DFT results

When zinc at the silver position in Sc4Ag2CuAl [R-3m, no. 166] (1 in every 8 substituted) is calculated with r2SCAN meta-GGA, the substitution energy is -0.41 eV.
We ran r2SCAN meta-GGA on GdLa2O3 [P-3m1] and found that its electronic DOS in a window of about ±0.2 eV centered on the Fermi energy is 0.449 states/eV per atom, its electron spin polarization in an energy window around E_F is -11.19 %, its Voigt–Reuss–Hill shear modulus is 72.13 GPa, its aggregate Young's modulus Y (VRH) is 183.5 GPa, its elastic stiffness coefficient c11 is 228.8 GPa and its elastic stiffness coefficient c12 is 71.18 GPa.
We ran SCAN+rVV10 on a NiSbAs(1 0 0) slab [Pmn2_1, no. 31] (9.3 Å thin film) and found that its E_vac − E_F is 4.85 eV.
We ran r2SCAN meta-GGA on a Mg3RhGa2(0 0 1) slab [Immm, no. 71] (7.7 Å thin film) and found that its E_vac − E_F is 3.64 eV.
We ran r2SCAN meta-GGA on neutral nitrogen at an interstitial site in Ta3Ru [Pm-3n, no. 223] (cell size N_atoms = 32) and found that its maximum atomic displacement in the host lattice is 0.361 Å.
We ran r2SCAN meta-GGA on the (010) surface of RbAgHgSe2 [C2/m] (8.8 Å film) and found that its computed bandgap energy is 1.57 eV.
We ran HSEsol on the (110) surface of Ni5CuAl4 [P4/mmm] (4.1 Å film) and found that its computed bandgap energy is 0.00 eV.
When In3BiSe [P21/m] is calculated with PET-MAD-S 1.6 (machine-learned potential), the Voigt–Reuss–Hill shear modulus is 11.48 GPa, the aggregate Young's modulus Y (VRH) is 29.73 GPa, the polycrystalline Poisson's ratio ν (Hill average) is 0.295, the polycrystalline longitudinal sound velocity is 2.421 km s⁻¹, the polycrystalline shear wave velocity is 1.305 km s⁻¹ and the Θ_D (elastic) is 137.8 K.